DFT results

| crystal | case | theory | remark | result |
|---|---|---|---|---|
| amorphous HfO2 with 6.7 F per nm² | Cl atom (in ClF; bonded to F) of reacted ClF3 (split into ClF2 (on Hf) and F (on Hf)), coverage 0.84 per nm² | PBEsol ΔSCF on r2SCAN+rVV10 geometries | its lab check passed, but had no case like this; one small patch, and a learned potential made the glass; the surface is metastable, as it has a lower form; other products may be lower; less sure, as electrons probably drifted into a level that the hole pulls down | binding energy Eb of the chlorine 2p3/2 level with respect to the vacuum level of the surface without adsorbates (calibrated to one measured line) 206.09 eV |
| surface-hydroxylated m-ZrO2(-111) (4.5 OH_br/nm²) | Cl atom (in C10H10ClHf; bonded to Hf; accepting an H bond from O) of reacted HfCp2Cl2 (split into C10H10ClHf (on O) and Cl (on Zr)), 0.75 nm⁻² coverage | PBEsol ΔSCF on r2SCAN+rVV10 geometries | its lab check passed, but had no case like this; other products may be lower | binding energy Eb of the chlorine 2p3/2 level with respect to the vacuum level of the surface without adsorbates (calibrated to one measured line) 203.77 eV |
| fluorinated wurtzite ZnO(10-10) with 11.9 F per nm² | Cl atom (in AlCl2; bonded to Al; Cl-Al 2.16 Å) of reacted AlCl3 (split into AlCl2 (on F and O) and Cl (on Zn)), 0.75 nm⁻² coverage | r2SCAN ΔSCF on r2SCAN+rVV10 geometries | its lab check passed, but had no case like this; the surface is metastable, as it has a lower form; other products may be lower | binding energy Eb of the chlorine 2p3/2 level with respect to the vacuum level of the surface without adsorbates (calibrated to one measured line) 205.54 eV |
| clean (10-10) surface of GaN | Cl atom (bonded to Hf, and to Ga of the surface; one of 4 alike) of intact adsorbed HfCl4, 1.01 nm⁻² coverage | HSE06 ΔSCF on r2SCAN+rVV10 geometries | its lab check passed, but had no case like this | binding energy Eb of the chlorine 2p3/2 level with respect to the vacuum level of the surface without adsorbates (calibrated to one measured line) 204.16 eV |
| pristine W(110) | Cl atom (bonded to 3 W of the surface; one of 3 alike) of reacted NbCl5 (split into Cl2Nb (on W) and 3 × Cl (on W)), 0.88 nm⁻² coverage | PBEsol ΔSCF on r2SCAN+rVV10 geometries | its lab check passed, but had no case like this; other products may be lower | EB(Cl 2p3/2) (EF = 0, calibrated to one experimental line) 199.54 eV |
| β-Si3N4 (10-10) with surface densities of 4.5 nm⁻² for NH2 and 4.5 nm⁻² for NH | Cl atom (bonded to Zr; one of 2 alike) of intact adsorbed ZrCl4, 0.76 nm⁻² coverage | HSE06 ΔSCF on r2SCAN+rVV10 geometries | its lab check passed, but had no case like this | binding energy Eb of the chlorine 2p3/2 level with respect to the vacuum level of the surface without adsorbates (calibrated to one measured line) 202.25 eV |
| clean, dimerized Si0.5Ge0.5(100) with p(2x2) dimer buckling | Cl atom (bonded to Mo) of intact adsorbed MoO2Cl2, 0.82 nm⁻² coverage | r2SCAN ΔSCF on r2SCAN+rVV10 geometries | its lab check passed, but had no case like this; one random arrangement of the alloy; at best metastable, as a reacted form is lower; less sure, as electrons probably drifted into a level that the hole pulls down | binding energy Eb of the chlorine 2p3/2 level with respect to the vacuum level of the surface without adsorbates (calibrated to one measured line) 203.39 eV |
| pristine surface of amorphous Al2O3 | Cl atom (bonded to Al of the surface) of reacted ZrCl4 (split into Cl3Zr (on Al and O) and Cl (on Al)), 0.90 nm⁻² coverage | PBEsol ΔSCF on r2SCAN+rVV10 geometries | its lab check passed, but had no case like this; one small patch, and a learned potential made the glass; other products may be lower | binding energy Eb of the chlorine 2p3/2 level with respect to the vacuum level of the surface without adsorbates (calibrated to one measured line) 204.26 eV |
| Mo(110) with half a monolayer of O adsorbed at three-fold hollows in a (2×1) pattern | Cl atom (bonded to Hf, and to 2 Mo of the surface) of intact adsorbed HfCp2Cl2, 0.89 nm⁻² coverage | r2SCAN ΔSCF on r2SCAN+rVV10 geometries | its lab check passed, but had no case like this | EB(Cl 2p3/2) (EF = 0, calibrated to one experimental line) 198.97 eV |
| bare Si(100), with buckled dimers (p(2×2)) | Cl atom (in ClMoO2; bonded to Mo) of reacted MoO2Cl2 (split into ClMoO2 (on Si) and Cl (on Si)), coverage 0.85 per nm² | HSE06 ΔSCF on r2SCAN+rVV10 geometries | its lab check passed, but had no case like this; other products may be lower | binding energy Eb of the chlorine 2p3/2 level with respect to the vacuum level of the surface without adsorbates (calibrated to one measured line) 203.87 eV |
| clean (010)-oriented NiSi surface (Pnma convention, b shorter than a and c) | Cl atom (bonded to Si, and to Ni of the surface) of intact adsorbed SiMe2Cl2, 0.89 nm⁻² coverage | RPBE ΔSCF on r2SCAN+rVV10 geometries | its lab check passed, but had no case like this; the thin slab distorts; the surface is metastable, as it has a lower form; at best metastable, as a reacted form is lower | EB(Cl 2p3/2) (EF = 0, calibrated to one experimental line) 200.38 eV |
| non-crystalline Ta2O5 carrying 4.7 OH per nm² of surface | Cl atom (in AlCl2; bonded to Al) of the adsorbed product of the step O-H* + AlCl3 → O-AlCl2* + HCl, 0.79 nm⁻² coverage | HSE06 ΔSCF on r2SCAN+rVV10 geometries | its lab check passed, but had no case like this; one small patch, and a learned potential made the glass; the surface is metastable, as it has a lower form; the product may have lower forms | binding energy Eb of the chlorine 2p3/2 level with respect to the vacuum level of the surface without adsorbates (calibrated to one measured line) 202.93 eV |
| bare hexagonal La2O3(0001) | Cl atom (bonded to 3 La of the surface) of reacted SiCl4 (split into Cl3Si (on La and O) and Cl (on La)), coverage 0.83 per nm² | PBEsol ΔSCF on r2SCAN+rVV10 geometries | its lab check passed, but had no case like this; other products may be lower; a little less sure, as it converged slowly | binding energy Eb of the chlorine 2p3/2 level with respect to the vacuum level of the surface without adsorbates (calibrated to one measured line) 202.39 eV |
| pristine Ir(111) | Cl atom (bonded to Nb) of intact adsorbed NbCl5, 0.98 nm⁻² coverage | PBEsol ΔSCF on r2SCAN+rVV10 geometries | its lab check passed, but had no case like this; a charge-transfer final state, so the main line may lie higher | EB(Cl 2p3/2) (EF = 0, calibrated to one experimental line) 197.77 eV |
| OH-terminated α-cristobalite SiO2(101) bearing 4.9 single Si–OH groups per square nanometer | Cl atom (in CH3Cl3W; bonded to W; accepting an H bond from O; one of 3 alike) of the adsorbed product of the step O-WCl4* + AlMe3 → O-WMeCl3* + AlMe2Cl (earlier: WCl5 binds at O-H and loses Cl as HCl), 0.61 nm⁻² coverage | HSE06 ΔSCF on r2SCAN+rVV10 geometries | its lab check passed, but had no case like this; the product may have lower forms | binding energy Eb of the chlorine 2p3/2 level with respect to the vacuum level of the surface without adsorbates (calibrated to one measured line) 204.50 eV |
| pristine Cu(111) | Cl atom (in Cl4Ta; bonded to Ta, and to Cu of the surface; one of 3 alike) of the adsorbed product of the step TaCl5 → TaCl4* + Cl*, 1.14 nm⁻² coverage | PBEsol ΔSCF on r2SCAN+rVV10 geometries | its lab check passed, but had no case like this; the product may have lower forms | EB(Cl 2p3/2) (EF = 0, calibrated to one experimental line) 198.69 eV |